First-principles data

| Formula | Symmetry | Case | Method | Remark | E_surf [J/m2] |
|---|---|---|---|---|---|
| tellurium(VI) oxide | R-3c | (11-26) facet | r2SCAN | - | 1.34 |
| K2W7S16 | Pc | (010) facet | r2SCAN+rVV10 | perhaps lowered by a distortion | 1.31 |
| LiMgMnIn13GaAs16 | P1 | (10-1) surface | r2SCAN+rVV10 | - | 0.70 |
| (CO2)(SO2F2) | Cmm2 | (201) facet | r2SCAN+rVV10 | - | 0.13 |